Simulation summary

cubic Laves phase LaRh2 was studied in PET-OMATPES (a learned potential that was trained on r2SCAN), at its own relaxed structure and not DFT's, where its formation energy per atom equals -0.73 eV per atom.
Within revPBE+D3, As1 Na1 S2 (P21/c, no. 14) is found to have a formation energy per atom of -0.67 eV per atom.
orthorhombic yttrium trifluoride was studied in B3LYP, where its formation energy per atom equals -4.49 eV per atom. Experimentally, it has a formation enthalpy of -1718.8 kJ/mol (298 K).
the strontium cobalt oxide Sr2Co2O5 (Ima2, no. 46) was studied in rev-vdW-DF2, where its formation energy per atom equals -1.98 eV per atom.